anti-CdI2-type Ti₂O | r²SCAN+rVV10 | Ti quadrupolar asymmetry parameter ηQ: 0.00 | CQ(⁴⁹Ti): 3.76 MHz